Simulation summary

rutile TiO2, (110) film clamped to the lattice of MoO2, space group Imma | GGA-PBEsol (remark: not checked against measurements) | ΔE_strain relative to the unstrained structure: 152.2 meV per formula unit | mean in-plane stress (positive for tension): -8.8 GPa | in-plane strain εa imposed through the basal lattice constant (tensile > 0): 5.49 % | imposed in-plane lattice strain via the c-axis length (+ = tensile): -5.65 %
perovskite-type SrTiO3, (110) film clamped to the lattice of LaNiO3, space group Imma | LDA (remark: not checked against measurements) | ΔE_strain relative to the unstrained structure: 75.8 meV per formula unit | mean in-plane stress (positive for tension): -9.4 GPa | ε_biaxial (positive in tension): -2.46 %
rutile-type TiO2 with 2 substitutional Al on the Ti sublattice and 1 vacancy on the O sublattice per 16-formula-unit cell, lowest arrangement found, (001) film clamped to the lattice of RuO2, space group Fmm2 | r2SCAN+rVV10 (remark: not checked against measurements; the rutile cell can't hold a distortion that may lower it) | ΔE_strain relative to the unstrained structure: 33.4 meV per formula unit | mean in-plane stress (positive for tension): -8.1 GPa | ε_biaxial (positive in tension): -2.24 %
rutile TiO2, P42/mnm phase, (100) film under 25% of the coherent epitaxial strain for IrO2 | r2SCAN+rVV10 (remark: not checked against measurements; its symmetry isn't settled) | ΔE_strain relative to the unstrained structure: 12.2 meV per formula unit | mean in-plane stress (positive for tension): 3.4 GPa | in-plane strain εa imposed through the basal lattice constant (tensile > 0): -0.60 % | imposed in-plane lattice strain via the c-axis length (+ = tensile): 1.78 %
rutile-type TiO2 with 2 substitutional Al on the Ti sublattice and 1 vacancy on the O sublattice per 16-formula-unit cell, lowest arrangement found, (101) film strained 50% of the way to the lattice of MoO2, space group P1 | r2SCAN+rVV10 (remark: not checked against measurements; the rutile cell can't hold a distortion that may lower it; for one orientation of the dopants) | ΔE_strain relative to the unstrained structure: 30.7 meV per formula unit | mean in-plane stress (positive for tension): 6.6 GPa | in-plane strain εa imposed through the basal lattice constant (tensile > 0): 3.06 % | imposed in-plane lattice strain via the c-axis length (+ = tensile): -2.72 %
perovskite-type SrTiO3, strained (111) film, lattice-matched in plane to SrVO3, P-1 structure | r2SCAN+rVV10 (remark: not checked against measurements) | ΔE_strain relative to the unstrained structure: 56.7 meV per formula unit | mean in-plane stress (positive for tension): -8.0 GPa | ε_biaxial (positive in tension): -2.03 %
anatase-phase TiO2, strained (001) film, lattice-matched in plane to CaRuO3, I41/amd structure | LDA (remark: not checked against measurements) | ΔE_strain relative to the unstrained structure: 4.0 meV per formula unit | mean in-plane stress (positive for tension): 2.4 GPa | ε_biaxial (positive in tension): 0.80 %
rutile TiO2 with 1 Mg for Ti and 1 O vacancy in 8 formula units, lowest arrangement found, (110) film at 0% biaxial strain, space group Cm | LDA (remark: not checked against measurements; for one orientation of the dopants) | ΔE_strain relative to the unstrained structure: 0.0 meV per formula unit | mean in-plane stress (positive for tension): 0.0 GPa
perovskite-type BaZrO3, (111) layer biaxially strained by -2%, P-1 space group | r2SCAN+rVV10 (remark: not checked against measurements; its symmetry isn't settled) | ΔE_strain relative to the unstrained structure: 58.0 meV per formula unit | mean in-plane stress (positive for tension): -6.4 GPa
rutile TiO2, (100) film strained 50% of the way to the lattice of RuO2, space group Pnn2 | LDA (remark: not checked against measurements) | ΔE_strain relative to the unstrained structure: 26.8 meV per formula unit | mean in-plane stress (positive for tension): 4.5 GPa | in-plane strain εa imposed through the basal lattice constant (tensile > 0): -1.33 % | imposed in-plane lattice strain via the c-axis length (+ = tensile): 2.71 %
rutile-type TiO2 with 2 substitutional Al on the Ti sublattice and 1 vacancy on the O sublattice per 8-formula-unit cell, film orientation: (101), in-plane lattice: clamped to MoO2, space group: P1, configuration: lowest in energy found | r2SCAN+rVV10 (remark: not checked against measurements) | ΔE_strain relative to the unstrained structure: 138.2 meV per formula unit | mean in-plane stress (positive for tension): 12.3 GPa | in-plane strain εa imposed through the basal lattice constant (tensile > 0): 6.94 % | imposed in-plane lattice strain via the c-axis length (+ = tensile): -5.85 %
rock-salt MgO with 2 Be for Mg in 16 formula units, one quasi-random cell, (001) film at 0% biaxial strain, space group Cm | r2SCAN+rVV10 (remark: not checked against measurements) | ΔE_strain relative to the unstrained structure: 0.0 meV per formula unit | mean in-plane stress (positive for tension): 0.0 GPa
perovskite SrTiO3, (001) film clamped to the lattice of BaSnO3, space group Ima2 | LDA (remark: not checked against measurements) | ΔE_strain relative to the unstrained structure: 263.8 meV per formula unit | mean in-plane stress (positive for tension): 9.8 GPa | ε_biaxial (positive in tension): 6.00 %
rutile TiO2 supercell (8 formula units) with 1 Al substituting for Ti and 1 F for O, film orientation: (101), in-plane lattice: clamped to SnO2, space group: P1, configuration: lowest in energy found | r2SCAN+rVV10 (remark: not checked against measurements; for one orientation of the dopants) | ΔE_strain relative to the unstrained structure: 128.8 meV per formula unit | mean in-plane stress (positive for tension): 11.9 GPa | in-plane strain εa imposed through the basal lattice constant (tensile > 0): 3.86 % | imposed in-plane lattice strain via the c-axis length (+ = tensile): 8.76 %
perovskite-type SrZrO3, (111) layer biaxially strained by -2%, P21/c space group | GGA-PBEsol (remark: not checked against measurements) | ΔE_strain relative to the unstrained structure: 45.2 meV per formula unit | mean in-plane stress (positive for tension): -5.8 GPa
rutile TiO2, (110) film at +0.5% biaxial strain, space group Ima2 | GGA-PBEsol (remark: not checked against measurements) | ΔE_strain relative to the unstrained structure: 2.1 meV per formula unit | mean in-plane stress (positive for tension): 2.2 GPa
perovskite-type CaTiO3, (111) layer biaxially strained by -2%, P21/c space group | LDA (remark: not checked against measurements) | ΔE_strain relative to the unstrained structure: 40.4 meV per formula unit | mean in-plane stress (positive for tension): -7.0 GPa
Ca-substituted perovskite SrTiO3 (4 Ca on Sr sites per 8 formula units), one quasi-random cell, (001) film at +2% biaxial strain, space group Pm | GGA-PBEsol (remark: not checked against measurements; the perovskite cell's tilts and polarity may come from its cation order; for one orientation of the dopants) | ΔE_strain relative to the unstrained structure: 24.9 meV per formula unit
rutile-type TiO2 with 2 substitutional Ga on the Ti sublattice and 1 vacancy on the O sublattice per 8-formula-unit cell, most stable candidate in the search, 0% biaxially strained (001) layer with monoclinic Cm symmetry | r2SCAN+rVV10 (remark: not checked against measurements) | ΔE_strain relative to the unstrained structure: 0.0 meV per formula unit | mean in-plane stress (positive for tension): 0.0 GPa
anatase TiO2, (001) film clamped to the lattice of LaNiO3, space group I41/amd | GGA-PBEsol (remark: not checked against measurements) | ΔE_strain relative to the unstrained structure: 2.8 meV per formula unit | mean in-plane stress (positive for tension): 1.9 GPa | ε_biaxial (positive in tension): 0.68 %
rutile TiO2, (110) film strained 25% of the way to the lattice of WO2, space group Imma | GGA-PBEsol (remark: not checked against measurements) | ΔE_strain relative to the unstrained structure: 11.5 meV per formula unit | mean in-plane stress (positive for tension): -0.9 GPa | in-plane strain εa imposed through the basal lattice constant (tensile > 0): 1.62 % | imposed in-plane lattice strain via the c-axis length (+ = tensile): -1.45 %
Ba-substituted perovskite SrTiO3 (3 Ba on Sr sites per 4 formula units), lowest arrangement found, (001) film at -3% biaxial strain, space group P4mm | r2SCAN+rVV10 (remark: not checked against measurements; for one orientation of the dopants) | ΔE_strain relative to the unstrained structure: 76.2 meV per formula unit | mean in-plane stress (positive for tension): -7.6 GPa
Ruddlesden-Popper Ba3Zr2O7, (001) film at -2% biaxial strain, space group Ccce | GGA-PBEsol (remark: not checked against measurements) | ΔE_strain relative to the unstrained structure: 120.4 meV per formula unit | mean in-plane stress (positive for tension): -4.6 GPa
perovskite LaAlO3, (110) film at +2% biaxial strain, space group C2/c | GGA-PBEsol (remark: not checked against measurements) | ΔE_strain relative to the unstrained structure: 49.5 meV per formula unit | mean in-plane stress (positive for tension): 7.4 GPa
perovskite-type BaTiO3, (001)-oriented film under -1% biaxial strain, space group Cm | r2SCAN+rVV10 (remark: not checked against measurements; functionals give different space groups) | ΔE_strain relative to the unstrained structure: 4.4 meV per formula unit | mean in-plane stress (positive for tension): -1.2 GPa
RP-phase Sr2TiO4, (001) layer biaxially strained by 0%, I4/mmm space group | LDA (remark: not checked against measurements) | ΔE_strain relative to the unstrained structure: 0.0 meV per formula unit | mean in-plane stress (positive for tension): 0.0 GPa
perovskite-type CaHfO3, (001) layer biaxially strained by -1%, P21/m space group | LDA (remark: not checked against measurements) | ΔE_strain relative to the unstrained structure: 13.4 meV per formula unit | mean in-plane stress (positive for tension): -3.6 GPa
Ba-substituted perovskite SrTiO3 (3 Ba on Sr sites per 4 formula units), lowest arrangement found, (001) film clamped to the lattice of SrMoO3, space group Pm | GGA-PBEsol (remark: not checked against measurements; for one orientation of the dopants) | ΔE_strain relative to the unstrained structure: 0.6 meV per formula unit | mean in-plane stress (positive for tension): -0.5 GPa | ε_biaxial (positive in tension): -0.37 %
anatase TiO2 with 1 Hf for Ti in 8 formula units, (001) film at 0% biaxial strain, space group P-42m | LDA (remark: not checked against measurements) | ΔE_strain relative to the unstrained structure: 0.0 meV per formula unit | mean in-plane stress (positive for tension): 0.0 GPa
RP-phase Sr3Ti2O7, (001) film at -3% biaxial strain, space group Ccce | GGA-PBEsol (remark: not checked against measurements) | ΔE_strain relative to the unstrained structure: 254.9 meV per formula unit | mean in-plane stress (positive for tension): -8.3 GPa
Ba-substituted perovskite SrTiO3 (1 Ba on Sr sites per 4 formula units), (001) film biaxially strained by 0%, Pm structure | LDA (remark: not checked against measurements; for one orientation of the dopants; its symmetry isn't settled) | ΔE_strain relative to the unstrained structure: 0.0 meV per formula unit | mean in-plane stress (positive for tension): -0.1 GPa
rutile TiO2, P21/c phase, (101) film under 50% of the coherent epitaxial strain for RhO2 | LDA (remark: not checked against measurements) | ΔE_strain relative to the unstrained structure: 4.4 meV per formula unit | mean in-plane stress (positive for tension): -3.0 GPa | in-plane strain εa imposed through the basal lattice constant (tensile > 0): -1.35 % | imposed in-plane lattice strain via the c-axis length (+ = tensile): 2.43 %